Ta₃W₂Mo₂ (P1̄, No. 2) was studied in GGA-PBEsol, where its lowest optical-branch frequency at the BZ center (negative for an imaginary mode) equals 123.0 cm-1.
Ta₇VCr₂Rh₂ (Cm, No. 8) was studied in GGA-PBEsol, where its polycrystalline longitudinal sound velocity equals 4.877 km s⁻¹, its transverse sound velocity vt of the polycrystalline aggregate equals 2.374 km s⁻¹ and its Debye temperature derived from elastic moduli equals 318.0 K.